First-principles data

LaScGe₂O₇ (C2, monoclinic) was studied in SCAN, where its calculated band gap equals 4.56 eV. SrCaAuSb (I4̄m2, tetragonal) was studied in SOGGA, where its volume equals 27.1 Å³/atom. Within PBEsol, YTl₂BiSe₄ (P2/m, monoclinic) (remark: doubtful) is found to have a static dielectric constant of 42.1. Within LDA, HfZrZn₂ (Fm3̄m, cubic) is found to have a density of states within about 0.2 eV of the Fermi level of 0.273 states/eV per atom and a mean Fermi velocity of 3.893 10⁵ m/s. InGaTe3 (P21/m) was studied in rVV10, where its formation energy equals -0.19 eV/atom. Within MACE-MPA-0+D3(BJ) (machine-learned potential), Ba₂ZnO₃ (Pnma, orthorhombic) is found to have a shear modulus (Hill average) of 38.33 GPa, a Young's modulus (Hill average) of 97.58 GPa, a Poisson's ratio (Hill average) of 0.273, a longitudinal speed of sound in a polycrystal of 4.460 km/s, a transverse speed of sound in a polycrystal of 2.493 km/s and an elastic Debye temperature of 318.8 K. CaCu2SiTe4 (I-42m) was studied in HSE06, where its electron effective mass equals 0.54 m_e. SrMgZnGa₂ (I4̄m2, tetragonal) ((110) biaxial strain, ε = +1.5%) was studied in HSE06, where its density of states within about 0.2 eV of the Fermi level equals 0.409 states/eV per atom, its energy relative to the unstrained cell equals 3.170 meV/atom and its mean in-plane stress, positive in tension equals 1.346 GPa. In₄SnO₈ (C2/m, monoclinic) (under uniaxial strain of -2.4% in the [001] direction, other dimensions fixed) was studied in HSE06, where its calculated smallest direct gap equals 2.977 eV. AlB2-type chromium diboride (P6/mmm, hexagonal) (shear strain of +2.25% between the [11̄00] and [112̄0] directions) was studied in HISS (remark: without LO-TO splitting), where its highest zone-center phonon equals 967 cm-1. Within PET-MAD-S 1.6 (machine-learned potential), CsNS₃ (R3m, rhombohedral) is found to have an elastic constant C44 of 4.64 GPa, a Poisson's ratio (Hill average) of 0.261, a longitudinal speed of sound in a polycrystal of 2.572 km/s, a transverse speed of sound in a polycrystal of 1.463 km/s and an elastic Debye temperature of 157.1 K. Within r2SCAN, MoV₄ (I4/m, tetragonal) is found to have a volume of 13.7 Å³/atom. Within r2SCAN, GdScO₂ (R3̄m, rhombohedral) (external pressure of 4 GPa) is found to have a lowest optical phonon at the zone centre (negative if imaginary) of 108.8 cm⁻¹. Within PET-OMAD-S (machine-learned potential), CsBaSbBr₆ (P312, trigonal) is found to have a formation energy of -1.52 eV/atom. anatase-type ZrO2 (I41/amd) (-1.2% biaxial strain in the (110) plane) was studied in CAM-B3LYP, where its calculated band gap equals 8.72 eV. In experiments on unstrained ZrO2 (phase not stated), the band gap is 5.8 eV (indirect). Au₂AgSi (R3̄m, rhombohedral) was studied in HSE06, where its calculated band gap equals 0.00 eV.